## Hf3O3N2 (space group Cm)
DFT (r2SCAN) results
remark: signs depend on the cell's orientation
piezoelectric charge coefficient d31: -0.3 pC/N
piezoelectric charge coefficient d32: 0.0 pC/N
piezoelectric charge coefficient d33: 1.8 pC/N
piezoelectric charge coefficient d35: 2.8 pC/N